First-principles data

Task: estimate the DFT-PBE result for Hf₂PbSiO₈ (I4̄m2) (remark: doubtful: it includes the strain energy of another functional's geometry).
Answer: heat of formation -2.45 eV atom⁻¹

Task: estimate the PET-OMat-S+D3(BJ) (machine-learned potential) result for SnSb₂Se₂Te₂ (R3m).
Answer: heat of formation -0.25 eV atom⁻¹

Q: What does DFT-PBE give for ordered Hf₀.₂₅Ti₀.₇₅S₂ (P3̄m1) (remark: doubtful: it includes the strain energy of another functional's geometry)?
A: The heat of formation is -1.33 eV atom⁻¹.

Q: What does DFT-r2SCAN give for CoRu₃Si₈ (Pm3̄m) (remark: doubtful: it includes the strain energy of another functional's geometry)?
A: The heat of formation is -0.29 eV atom⁻¹.

Task: estimate the PET-OMAD-S (machine-learned potential) result for a 2D slab of Sn₄S₄TeSe₃.
Answer: heat of formation -0.32 eV atom⁻¹

Task: estimate the RPBE result for ordered Sc₀.₂₅Al₀.₇₅N (Pm3̄m).
Answer: heat of formation -1.07 eV atom⁻¹

Q: What does DFT (LDA) give for ZrTiSi2 (Pmc21)?
A: The heat of formation is -0.90 eV atom⁻¹.

Task: estimate the DFT-PBEsol result for BaSrTiPbO₆ (Cm).
Answer: heat of formation -2.47 eV atom⁻¹

Q: What does DFT-r2SCAN give for YInGa₄Al₂N₈ (Cm) (remark: doubtful: it includes the strain energy of another functional's geometry)?
A: The heat of formation is -0.85 eV atom⁻¹.

Task: estimate the DFT-PBEsol result for Pb3CdTe4 (C2/m).
Answer: heat of formation -0.33 eV atom⁻¹

Task: estimate the MACE-MPA-0 (machine-learned potential) result for CoAuGeSi (Pmn2₁).
Answer: heat of formation -0.04 eV atom⁻¹

Q: What does DFT-PBEsol give for SrPbHfTiO₆ (I4̄)?
A: The heat of formation is -2.90 eV atom⁻¹.